DFT results

1. reaction Ru(Me-amd)2* + O* → Ru(CH3NC(CH2)NCH3)(Me-amd)* + OH* on Ru(10-11), Me-amd: N,N'-dimethylacetamidinate: optB88-vdW//rev-vdW-DF2 (remark: the same calculation in rev-vdW-DF2 missed its lab check; a lower path, on which other bonds change too, may exist) energy barrier measured from the isolated adsorbed reactants 1.39 eV
2. Al(CH3)3Cl* + MoCl3* → Al(CH3)2Cl* + Mo(CH3)Cl3* on Mo(111): optB88-vdW//rev-vdW-DF2 (remark: the same calculation in rev-vdW-DF2 missed its lab check; the barrier may be far too high, as the path may not begin at the reactant's lowest pose; only an estimate, as no saddle converged) energy barrier measured from the isolated adsorbed reactants 2.25 eV